Calculated properties

| Crystal | Symmetry | Functional | Formation energy per atom [eV atom⁻¹] |
|---|---|---|---|
| titanium aluminum germanide (TiAlGe) | #141 | r²SCAN | -0.45 |